According to HSE06 + spin-orbit coupling, Ba<sub>2</sub>TeSe<sub>2</sub> (space group I4/mmm, #139) has a Seebeck coefficient at zero doping and 900 K with 1/τ(E) ∝ DOS(E) of -599 uV/K.